Computed values

first intermediate in the aqueous oxidation of the Ge-Si bond of GeHF2-SiH3 (a cluster model of SiGe) by H2O2, 3 further explicit waters, etchant at 1 mol/L, multistep oxidation; at this point: with the bond whole
functional: B3LYP-D4/C-PCM
germanium–silicon separation along the bond to the leaving group: 2.740 Å

transition state in the aqueous cleavage of the Ge-Si bond of GeH2(SiH3)-SiH3 (a cluster model of SiGe) by HF with acetic acid, 3 further explicit waters, etchant at 1 mol/L, its parts already together, direct path with no adduct; at this point: Ge-F forms, Ge-Si breaks and 4 H transfers
functional: B3LYP-D4/C-PCM
germanium–silicon separation along the bond to the leaving group: 3.226 Å
magnitude of the imaginary vibrational frequency: 932 cm^-1
length of the partially formed Ge-F bond: 1.881 Å
forming bond–leaving group bond angle: 171 deg

the first transition state in the aqueous oxidation of the Ge-Si bond of GeH2(SiH3)-SiH3 (a cluster model of SiGe) by HO2⁻, 1 further explicit water, etchant at 1 mol/L, multistep oxidation; at this point: Si-O forms
functional: B3LYP-D4/C-PCM
germanium–silicon separation along the bond to the leaving group: 2.390 Å
magnitude of the imaginary vibrational frequency: 41 cm^-1

the second intermediate in the aqueous cleavage of the Ge-Si bond of Ge(GeH3)(SiH3)(OH)-SiH3 (a cluster model of SiGe) by OH⁻, 3 further explicit waters, etchant at 1 mol/L, associative path; at this point: with the bond broken and a new group on the center
functional: B3LYP-D4/C-PCM
germanium–silicon separation along the bond to the leaving group: 4.161 Å

first transition state in the aqueous oxidation of the Ge-Si bond of Ge(SiH3)2(OH)-SiH3 (a cluster model of SiGe) by peracetic acid, 3 further explicit waters, etchant at 1 mol/L, multistep oxidation; at this point: Si-O forms
functional: B3LYP-D4/C-PCM
remark: the vibrations don't confirm a saddle
germanium–silicon separation along the bond to the leaving group: 2.396 Å
magnitude of the imaginary vibrational frequency: 30 cm^-1

first transition state in the aqueous oxidation of the Ge-Si bond of GeH2-Si on an edge of a ten-atom cage cut from silicon and capped with H, as on a (100) face, with Si elsewhere (a cluster model of SiGe) by HO2⁻, 3 further explicit waters, etchant at 1 mol/L, multistep oxidation; at this point: Si-O forms
functional: B3LYP-D4/C-PCM
germanium–silicon separation along the bond to the leaving group: 2.393 Å
magnitude of the imaginary vibrational frequency: 69 cm^-1

second transition state in the aqueous oxidation of the Ge-Si bond of Ge(SiH3)2F-SiH3 (a cluster model of SiGe) by peracetic acid, 3 further explicit waters, etchant at 1 mol/L, multistep oxidation; at this point: Ge-O forms, Ge-Si breaks, O-O breaks and H transfer
functional: B3LYP-D4/C-PCM
germanium–silicon separation along the bond to the leaving group: 2.468 Å
magnitude of the imaginary vibrational frequency: 409 cm^-1
length of the partially formed Ge-O bond: 2.727 Å
forming bond–leaving group bond angle: 40 deg

first intermediate in the aqueous cleavage of the Ge-Si bond of Ge(OSiH3)2(SiH3)-SiH3 (a cluster model of SiGe under its native oxide) by OH⁻, 3 further explicit waters, etchant at 1 mol/L, associative path; at this point: adduct
functional: B3LYP-D4/C-PCM
germanium–silicon separation along the bond to the leaving group: 2.393 Å

aqueous species GeH(GeH₃)₂–SiH₃, before any attack on the bond shown by the dash
functional: B3LYP-D4/C-PCM
germanium–silicon separation along the bond to the leaving group: 2.389 Å

gaseous Ge(SiH3), name: (silyl)germanium
functional: ωB97X-D3(BJ)
internuclear separation R(Ge–Si): 2.418 Å

intermediate for Ge-Si bond breaking in wet etching of SiGe by aqueous HF₂⁻ (cluster model Ge(SiH₃)(OH)₂-SiH₃), 2 further explicit waters, etchant at 1 mol/L, associative path; at this point: adduct
functional: B3LYP-D4/C-PCM
germanium–silicon separation along the bond to the leaving group: 2.398 Å
d(Ge–F) of the new bond: 2.011 Å
new bond–leaving group bond angle: 92 deg

transition state in the aqueous cleavage of the Ge-Si bond of Ge(SiH3)3-SiH3 (a cluster model of SiGe) by HF2⁻, 3 further explicit waters, etchant at 1 mol/L, direct path with no adduct; at this point: Si-F forms, Ge-F forms, Ge-Si breaks and H transfer
functional: B3LYP-D4/C-PCM
germanium–silicon separation along the bond to the leaving group: 3.394 Å
magnitude of the imaginary vibrational frequency: 153 cm^-1
length of the partially formed Ge-F bond: 1.908 Å
forming bond–leaving group bond angle: 168 deg

the intermediate in the aqueous oxidation of the Ge-Si bond of Ge(SiH3)F2-SiH3 (a cluster model of SiGe) by H2O2, 3 further explicit waters, etchant at 1 mol/L, multistep oxidation; at this point: with the bond broken and nothing in its place
functional: B3LYP-D4/C-PCM
germanium–silicon separation along the bond to the leaving group: 4.227 Å

transition state in the aqueous oxidation of the Ge-Si bond of GeH(SiH3)2-SiH3 (a cluster model of SiGe) by H2O2, 3 further explicit waters, etchant at 1 mol/L, one-step oxidation; at this point: Ge-O forms, Si-O forms, Ge-Si breaks, O-O breaks and 4 H transfers
functional: B3LYP-D4/C-PCM
germanium–silicon separation along the bond to the leaving group: 2.584 Å
magnitude of the imaginary vibrational frequency: 293 cm^-1
length of the partially formed Ge-O bond: 2.717 Å
forming bond–leaving group bond angle: 39 deg

third transition state in the aqueous cleavage of the Ge-Si bond of Ge(OH)3-SiH3 (a cluster model of SiGe) by water, 3 further explicit waters, in pure water, associative path; at this point: 2 H transfers
functional: B3LYP-D4/C-PCM
germanium–silicon separation along the bond to the leaving group: 4.501 Å
magnitude of the imaginary vibrational frequency: 404 cm^-1

first intermediate in the aqueous cleavage of the Ge-Si bond of Ge(OSiH3)(SiH3)2-SiH3 (a cluster model of SiGe under its native oxide) by F⁻, 3 further explicit waters, etchant at 1 mol/L, associative path; at this point: adduct
functional: B3LYP-D4/C-PCM
germanium–silicon separation along the bond to the leaving group: 2.384 Å
d(Ge–F) of the new bond: 2.391 Å
new bond–leaving group bond angle: 80 deg

second intermediate in the aqueous oxidation of the Ge-Si bond of GeHF2-SiH3 (a cluster model of SiGe) by H2O2, 3 further explicit waters, etchant at 1 mol/L, multistep oxidation; at this point: with the bond broken and nothing in its place
functional: B3LYP-D4/C-PCM
germanium–silicon separation along the bond to the leaving group: 5.961 Å

intermediate for Ge-Si bond breaking in wet etching of SiGe by aqueous HF₂⁻ (cluster model Ge(GeH₃)(SiH₃)(OH)-SiH₃), 3 further explicit waters, etchant at 1 mol/L, direct path with no adduct; at this point: with the bond broken and a new group on the center
functional: B3LYP-D4/C-PCM
germanium–silicon separation along the bond to the leaving group: 4.101 Å
d(Ge–F) of the new bond: 1.830 Å
new bond–leaving group bond angle: 156 deg

aqueous species GeH(SiH₃)₂–SiH₃, before any attack on the bond shown by the dash
functional: B3LYP-D4/C-PCM
germanium–silicon separation along the bond to the leaving group: 2.391 Å

transition state in the aqueous cleavage of the Ge-Si bond of Ge(GeH3)2(OH)-SiH3 (a cluster model of SiGe) by HF, 3 further explicit waters, etchant at 1 mol/L, direct path with no adduct; at this point: Ge-F forms, Ge-Si breaks and 2 H transfers
functional: B3LYP-D4/C-PCM
germanium–silicon separation along the bond to the leaving group: 3.909 Å
magnitude of the imaginary vibrational frequency: 642 cm^-1
length of the partially formed Ge-F bond: 1.832 Å
forming bond–leaving group bond angle: 179 deg

the second intermediate in the aqueous cleavage of the Ge-Si bond of Ge(OSiH3)2(SiH3)-SiH3 (a cluster model of SiGe under its native oxide) by F⁻, 3 further explicit waters, etchant at 1 mol/L, associative path; at this point: with the bond broken and a new group on the center
functional: B3LYP-D4/C-PCM
germanium–silicon separation along the bond to the leaving group: 4.239 Å
d(Ge–F) of the new bond: 1.905 Å
new bond–leaving group bond angle: 135 deg

second transition state in the aqueous oxidation of the Ge-Si bond of GeH(SiH3)F-SiH3 (a cluster model of SiGe) by HO2⁻, 3 further explicit waters, etchant at 1 mol/L, multistep oxidation; at this point: Si-O forms and Ge-O breaks
functional: B3LYP-D4/C-PCM
remark: the vibrations don't confirm a saddle
germanium–silicon separation along the bond to the leaving group: 2.397 Å
magnitude of the imaginary vibrational frequency: 15 cm^-1

second transition state in the aqueous oxidation of the Ge-Si bond of Ge(SiH3)(OH)2-SiH3 (a cluster model of SiGe) by H2O2 with HF, 3 further explicit waters, etchant at 1 mol/L, its parts already together, multistep oxidation; at this point: Si-F forms and Ge-F breaks
functional: B3LYP-D4/C-PCM
germanium–silicon separation along the bond to the leaving group: 2.382 Å
magnitude of the imaginary vibrational frequency: 91 cm^-1

the first transition state in the aqueous cleavage of the Ge-Si bond of Ge(SiH3)(OH)2-SiH3 (a cluster model of SiGe) by NH2O⁻, 3 further explicit waters, etchant at 1 mol/L, associative path; at this point: Ge-O forms and H transfer
functional: B3LYP-D4/C-PCM
germanium–silicon separation along the bond to the leaving group: 2.401 Å
magnitude of the imaginary vibrational frequency: 893 cm^-1
length of the partially formed Ge-O bond: 3.088 Å
forming bond–leaving group bond angle: 66 deg